With HSE06 hybrid DFT, we obtain for the V_{Al}–C_{Al} center in sapphire (Al₂O₃) (charge +1, spin 3/2, about C1 symmetry, nucleus: Al with 6 O at 1.83 to 1.98 Å, 1.87 Å from the atom with the most spin) (remark: a state with opposed spins is lower; the ground state is unsure) a ²⁷Al CQ of -2.80 MHz, a η of 0.39, a Voronoi spin population of the atom of -0.008 electrons, a l = 0 projected spin population in the atom's PAW sphere of -0.003 electrons, a p-orbital spin population in the atom's PAW sphere of -0.005 electrons and a d contribution to the site's PAW-sphere spin magnetisation of -0.001 electrons.